r2SCAN gives BaCuIn4 [Cmcm] a bulk elastic modulus of 46 GPa. r2SCAN gives ZrMn2BC [Cmcm] a bulk elastic modulus of 191 GPa. r2SCAN predicts that chromium titanium aluminum carbide [P63/mmc] has a bulk elastic modulus of 167 GPa. r2SCAN predicts that MgIn5Ga [P4/mmm] has a bulk elastic modulus of 43 GPa. r2SCAN predicts that SrCa2GeN [P4/mmm] has a bulk elastic modulus of 54 GPa. r²SCAN+rVV10 predicts that gallium(III) bromide [P21/c] has a bulk elastic modulus of 10 GPa. r²SCAN+rVV10 predicts that Ba2MnSe3 [Pnma] has a bulk elastic modulus of 42 GPa. r2SCAN gives Y2NiPd [Pmc21] a bulk elastic modulus of 86 GPa. r2SCAN gives Ti4CoSb2 [I4/mcm] a bulk elastic modulus of 95 GPa. r2SCAN gives TiAu3Al2 [P63/mmc] a bulk elastic modulus of 129 GPa. r²SCAN+rVV10 gives La8Bi3SbTe4 [R-3m] a bulk elastic modulus of 57 GPa. r2SCAN predicts that Ti2Ta2Ir [I4/mmm] has a bulk elastic modulus of 193 GPa. r²SCAN+U gives Ni2P5O16 [P2/c] a bulk elastic modulus of 46 GPa. r2SCAN gives Ca2RuCu3Ga4 [P-4m2] a bulk elastic modulus of 89 GPa. r2SCAN predicts that Sc6Fe2Au [Immm] has a bulk elastic modulus of 75 GPa. r2SCAN predicts that Ca2Te3O8 [C2/c] has a bulk elastic modulus of 28 GPa. r2SCAN gives CuAu4 [I4/mmm] a bulk elastic modulus of 155 GPa. r²SCAN+rVV10 gives zinc azide [P21/c] a bulk elastic modulus of 28 GPa. r²SCAN+rVV10 gives Cr2TaSe6 [C2/m] a bulk elastic modulus of 37 GPa. r2SCAN gives TbOsB4 [Pbam] a bulk elastic modulus of 246 GPa. r2SCAN predicts that Sr2Ni2In3 [C2/m] has a bulk elastic modulus of 56 GPa. r2SCAN predicts that Ni5GeB [P4/mmm] has a bulk elastic modulus of 227 GPa. r2SCAN predicts that Y2MgCo2 [C2/c] has a bulk elastic modulus of 57 GPa. r²SCAN+rVV10 predicts that Pr3Au3Sb4 [I-43d] has a bulk elastic modulus of 85 GPa.